- Sc3AlN2 (P63/mmc), neutral Al vacancy, 48-atom cell: DFT (LDA) density of states within about 0.4 eV of the Fermi level 0.403 states/eV per atom
- trigonal manganese ditelluride (P-3m1), Ti substitutional on Mn (Ti_Mn), 1 in 9: rVV10 density of states within about 0.4 eV of the Fermi level 0.652 states/eV per atom, spin polarisation near the Fermi level 4.47 %, net spin moment of the cell 24.51 μB, largest spin moment on one atom 3.276 μB
- tetragonal CdHg3Te4 (I-42m): WC (remark: doubtful: it includes the strain energy of another functional's geometry) energy of formation -0.2 eV/atom
- monoclinic AsNbO4 (P2_1), neutral As vacancy (V_As), 24-atom cell: DFT-HSE06 mean outward shift of the defect site's first shell of neighbours 0.600 Å, largest shift of a host atom 1.411 Å
- orthorhombic germanium monosulfide (Pnma), Ru substitutional on Ge (Ru_Ge), 1 in 16: DFT (LDA) theoretical widest gap near the Fermi level 0.983 eV, theoretical gap between filled and empty levels 0.983 eV; vs measured: undoped GeS (Pnma): band gap = 1.7 eV (approximate value)
- Hf2TiO6 (P42/mnm), (001) surface, 18.7 Å film: HLE17 ionization energy 6.1 eV
- tetragonal IrAu2Zn5 (I4/mmm): MACE-MPA-0 (machine-learned potential) volume 15 Å³/atom
- tetragonal FrInO2 (I-42d), neutral In vacancy (V_In), 32-atom cell: SOGGA net spin moment of the cell 3 μB, largest spin moment on one atom 0.522 μB
- triclinic Sc3Si5 (P1), neutral Si vacancy (V_Si) (6-fold site), 32-atom cell: DFT-HSE06 density of states within about 0.4 eV of the Fermi level 0.292 states/eV per atom
- monoclinic Pd2AgSn4 (C2/m): DFT-PBEsol volume 22 Å³/atom
- tetragonal Ti2TaNi2Al5 (P4/mbm), (100)-oriented surface, 8.6 Å film: DFT-HSE06 (remark: doubtful: it includes the strain energy of another functional's geometry) surface energy 1.6 J/m2
- monoclinic ZnCd5S5Se (P2): DFT-HSE06 elastic Debye temperature 234.6 K
- Mg2Zn2CdO5 (Imm2): DFT-r2SCAN energy of mixing from Mg2Zn3O5 and Mg2Cd3O5 in the Imm2 structure 5.762 meV/atom
- tetragonal TiMoN (I4_1md), (110)-oriented surface, 4.4 Å film: DFT-r2SCAN work function 3.6 eV
- tetragonal Mn2Ga3 (P4/m), Sn substitutional on Ga (Sn_Ga) (next to 8 Ga and 4 Mn), 1 in 18: HSE12 density of states within about 0.4 eV of the Fermi level 0.322 states/eV per atom, spin polarisation near the Fermi level -25.38 %, largest spin moment on one atom 4.096 μB
- ScPd4Au3 (I4/mmm): SevenNet-0 (machine-learned potential) bulk modulus 145 GPa
- tetragonal CaPdBN (P4/nmm), Ba substitutional on Ca (Ba_Ca), 1 in 16: DFT-r2SCAN theoretical gap between filled and empty levels 0.000 eV
- monoclinic germanium oxide (C2/m), (001)-oriented surface, 6.0 Å film: DFT-HSE06 theoretical smallest direct gap 4.887 eV; vs measured: bulk GeO2 (rutile, P42/mnm): band gap = 4.68 eV
- tetragonal Sr2Pt4AlSi3 (P-4m2), neutral Al-on-Sr antisite defect (Al_Sr), 30-atom cell, from the pure elements: PET-OMat-S (machine-learned potential) defect formation energy 2.6 eV
- ScInF4 (C2/c), Tl substituting for In, 1 in 6: DD-RSH-CAM theoretical widest gap near the Fermi level 4.908 eV, theoretical gap between filled and empty levels 4.908 eV
- hexagonal SrCuZn (P-62m): r²SCAN+D3(BJ) theoretical band gap 0.0 eV
- monoclinic Na2SrThTe4 (P2/m), S substitutional on Te (S_Te) (next to 3 Na, 1 Sr and 2 Th), 1 in 16: DFT-PBEsol theoretical widest gap near the Fermi level 1.321 eV, theoretical gap between filled and empty levels 1.321 eV
- cubic CrNi3Te4 (P-43m), neutral Te vacancy (V_Te), 32-atom cell, from the pure elements: SevenNet-l3i5 (machine-learned potential) defect formation energy 2.6 eV
- tetragonal FePtCu2 (P4mm): DFT (LDA) (remark: doubtful: it includes the strain energy of another functional's geometry) energy of formation 0.0 eV/atom